Simulation summary

Mg2CdHgTe4 (I-4) by PBEsol+D3 → reciprocal of the direction-averaged inverse hole effective mass 0.256 m_e, G_Hill 10.99 GPa, E_VRH 30.40 GPa, elastic stiffness coefficient c11 51.02 GPa, elastic stiffness coefficient c12 37.55 GPa
Pb2SrHf2O7 (I4/mmm) by HLE16 → mean clamped-ion dielectric constant 4.863, zero-frequency electronic refractive index (directional average) 2.205, signed birefringence (nε − nω) 0.018
NbNiAl (F-43m) by TPSS → ΔEf -0.3 eV per atom
NbNiSi (Imma) by DFT-r2SCAN → resistivity ρ at 300 K 26 uOhm cm